TaWB3 (space group #63) by r²SCAN → average interband contribution to Im(ε) in the 800–2500 nm range 58
LaIrIn2Te (space group P4/mmm) by r²SCAN+rVV10 → average interband contribution to Im(ε) in the 800–2500 nm range 3.2
RuRh5Al6 (space group #71) by r²SCAN → average interband contribution to Im(ε) in the 800–2500 nm range 20
CaMg4Si2 (space group #136) by r²SCAN → average interband contribution to Im(ε) in the 800–2500 nm range 22
Ba2AlBiAs (space group #11) by r²SCAN+rVV10 → average interband contribution to Im(ε) in the 800–2500 nm range 5.5
La5AsTe4 (space group I4/mmm) by r²SCAN+rVV10 → average interband contribution to Im(ε) in the 800–2500 nm range 7.0
YScZr2 (space group #38) by r²SCAN → average interband contribution to Im(ε) in the 800–2500 nm range 30
Zr2ZnP (space group #38) by r²SCAN → average interband contribution to Im(ε) in the 800–2500 nm range 23